Simulation summary

transition-state theory on r²SCAN+rVV10 with PBEsol's prefactor predicts that Ni/V(110), single adatom at a close-packed step (remark: this method missed its lab check on barriers; the adatom is metastable, as it's lower once it enters or rearranges the surface) has a ledge-diffusion hop rate per path along the step bottom at 25 °C of 2.2e+06 s⁻¹, a ledge-diffusion hop rate per path along the step bottom at 100 °C of 3.6e+07 s⁻¹, a ledge-diffusion hop rate per path along the step bottom at 250 °C of 9e+08 s⁻¹ and a ledge-diffusion hop rate per path along the step bottom at 400 °C of 5.3e+09 s⁻¹.